Simulation summary

- LaYV2O8 (space group I-4m2): r2SCAN+D3(BJ) Γ-point frequency of the computational cell's topmost phonon branch 913.7 cm⁻¹, mixing energy relative to LaVO4 and YVO4 in the I41/amd structure 17.78 meV per atom
- Cu2Al2SeS3 (space group C2): LDA calculated direct band gap 1.550 eV
- Mn-Rh-Al compound MnRh2Al (space group No. 225): r2SCAN net magnetic moment μ 1.1 Bohr magnetons per atom
- Zr-Cu-Sn compound ZrCuSn (space group No. 186): PBEsol cell volume per atom 18 Å³ per atom